Simulation summary

| formula | space group | expt. | functional | result |
|---|---|---|---|---|
| trigonal FrY(SeO₄)₂ | #147 | - | r²SCAN + spin-orbit coupling | valence spin splitting 0.00 meV; valence spin splitting coefficient α 0.00 eV Å; conduction spin splitting 0.00 meV; conduction spin splitting coefficient α 0.00 eV Å |
| monoclinic ScMg₃Pd₆ | #11 | - | DFT-r2SCAN | mean Bader charge (Sc) 1.64 e; mean Bader charge (Mg) 1.58 e; mean Bader charge (Pd) -1.06 e |
| orthorhombic Cr₂CN | #25 | - | DFT-r2SCAN | formation energy -0.3 eV/atom |
| monoclinic Cd₂ZrF₈·6H₂O | #15 | density = 3.3 g/cm³ | r²SCAN+rVV10 | shear modulus 17.5 GPa; Young's modulus 47.2 GPa; Poisson ratio 0.34; density 3.52 g/cm³; hydrostatic bulk modulus 50.2 GPa; universal anisotropy index 0.26 |
| Sc6HfZr2 | C2/m | - | DFT-r2SCAN | quadrupole coupling size (Zr) 22.8 MHz; highest NQR line (Zr) 6.82 MHz |
| tetragonal La₂ScPd₄Al₃ | #115 | - | DFT-r2SCAN | states at the Fermi level per eV per atom of its element (La 5d) 0.96; states at the Fermi level per eV per atom of its element (La 4f) 0.091; states at the Fermi level per eV per atom of its element (Sc 3d) 0.83; states at the Fermi level per eV per atom of its element (Pd 4d) 0.20; states at the Fermi level per eV per atom of its element (Al 3p) 0.69 |
| Y6FeSb2 | P-62m | - | r²SCAN+rVV10 | electrons per atom (filled shells, Y 4d) 2.1; band centre from the Fermi level (filled shells, Y 4d) -1.70 eV; electrons per atom (filled shells, Fe 3d) 6.6; band centre from the Fermi level (filled shells, Fe 3d) -2.73 eV; electrons per atom (filled shells, Sb 5s) 1.5; band centre from the Fermi level (filled shells, Sb 5s) -9.88 eV |
| epsilon-LiVO(PO₄) | - | - | r²SCAN+U | elastic constant (C24) -8.7 GPa; elastic constant (C25) 3.7 GPa; elastic constant (C26) -16.1 GPa; elastic constant (C34) -10.2 GPa; elastic constant (C35) -6.7 GPa; elastic constant (C36) 0.2 GPa |
| Ca2NiAu3Al4 | P-4m2 | - | DFT-r2SCAN | bulk modulus 90 GPa |
| cubic MgAuZn₄ | #216 | - | DFT-r2SCAN | interband ε2 (3 eV) 15; interband ε2 (5 eV) 3.0 |
| monoclinic NaOH | #11 | - | r²SCAN+rVV10 | mean Bader charge (Na) 0.87 e; mean Bader charge (O) -1.38 e; mean Bader charge (H) 0.51 e |
| rhombohedral Ti₂MnFe₃ | #166 | - | DFT-r2SCAN | states at the Fermi level 0.41 per eV per atom |
| tetragonal Mg₄InGa₅ | #123 | - | DFT-r2SCAN | plasma frequency 8.47 eV; rms Fermi velocity 12.2 ×10⁵ m/s; resistivity times mean free path 8.84 ×10⁻¹⁶ Ω m²; lowest plasma frequency 7.37 eV; highest plasma frequency 8.97 eV; resistivity times mean free path along best axis 8.10 ×10⁻¹⁶ Ω m² |
| tetragonal AcRhSiN | #129 | - | DFT-r2SCAN | interband ε2 (0.5 eV) 8.4; interband ε2 (0.75 eV) 13; interband ε2 (1 eV) 12; interband ε2 (1.25 eV) 7.2; interband ε2 (1.5 eV) 6.8; interband ε2 (2 eV) 4.0 |
| monoclinic InIBr | #5 | - | r²SCAN+rVV10 | formation energy -0.7 eV/atom |
| monoclinic Mg₂PdGa₆ | #12 | - | DFT-r2SCAN | reflectance (450 nm) 71 %; reflectance (550 nm) 73 %; reflectance (633 nm) 73 %; reflectance (650 nm) 73 % |